Calculated properties

We ran rev-vdW-DF2 on a layer of atomic F on the Al/Co-terminated CoAl(110) surface (10.3 F atoms/nm²) (remark: this method missed its lab check on pure metals; magnetic, but relaxed without spin; metastable, as a structure with another adatom moved lies lower) and found that its integral adsorption energy per F atom relative to gaseous HF − ½ H2, negative if exothermic is -1.04 eV.